First-principles data

## SrSe3 (P-421m)
r²SCAN+rVV10 and r²SCAN results
strongest infrared line: 87 cm-1
strongest infrared line's intensity: 159 km/mol
total infrared intensity: 567 km/mol
highest polar longitudinal frequency: 252 cm-1

## Ba3Rh2WO9 (P63/mmc, no. 194)
DFT-r2SCAN results
strongest infrared line: 650 cm-1
strongest infrared line's intensity: 3314 km/mol
total infrared intensity: 15611 km/mol
highest polar longitudinal frequency: 754 cm-1

## BaLaAgTeS2 (Cmcm)
r²SCAN+rVV10 and r²SCAN results
strongest infrared line: 165 cm-1
strongest infrared line's intensity: 677 km/mol
total infrared intensity: 1828 km/mol
highest polar longitudinal frequency: 258 cm-1

## anti-CdCl2-type caesium oxide
r²SCAN+rVV10 and r²SCAN results
strongest infrared line: 172 cm-1
strongest infrared line's intensity: 1035 km/mol
total infrared intensity: 1287 km/mol
highest polar longitudinal frequency: 340 cm-1

## Ba2HfSe4 (I4/mmm, no. 139)
r²SCAN+rVV10 and r²SCAN results
strongest infrared line: 242 cm-1
strongest infrared line's intensity: 1052 km/mol
total infrared intensity: 2957 km/mol
highest polar longitudinal frequency: 283 cm-1

## CaSc2MoO6 (P1, no. 1)
r²SCAN+U and HSE06 results
strongest infrared line: 439 cm-1
strongest infrared line's intensity: 1866 km/mol
total infrared intensity: 10739 km/mol
highest polar longitudinal frequency: 736 cm-1

## RbYS2 (R-3m, no. 166)
r²SCAN+rVV10 and r²SCAN results
strongest infrared line: 195 cm-1
strongest infrared line's intensity: 1221 km/mol
total infrared intensity: 1511 km/mol
highest polar longitudinal frequency: 318 cm-1

## Sr3GaP3 (Cmce)
r²SCAN+rVV10 and r²SCAN results
strongest infrared line: 209 cm-1
strongest infrared line's intensity: 562 km/mol
total infrared intensity: 3538 km/mol
highest polar longitudinal frequency: 338 cm-1

## Ag2MgZr2F14 (C2/m, no. 12)
r²SCAN and HSE06 results
strongest infrared line: 463 cm-1
strongest infrared line's intensity: 1117 km/mol
total infrared intensity: 8044 km/mol
highest polar longitudinal frequency: 677 cm-1

## MnPt2O6 (P-31m, no. 162)
r²SCAN and HSE06 results
strongest infrared line: 581 cm-1
strongest infrared line's intensity: 4724 km/mol
total infrared intensity: 9468 km/mol
highest polar longitudinal frequency: 685 cm-1

## spinel zinc indate
DFT-r2SCAN results
strongest infrared line: 362 cm-1
strongest infrared line's intensity: 3401 km/mol
total infrared intensity: 4153 km/mol
highest polar longitudinal frequency: 578 cm-1

## WO2(SeO3) (Cc, no. 9)
DFT-r2SCAN results
strongest infrared line: 502 cm-1
strongest infrared line's intensity: 1799 km/mol
total infrared intensity: 9898 km/mol
highest polar longitudinal frequency: 1043 cm-1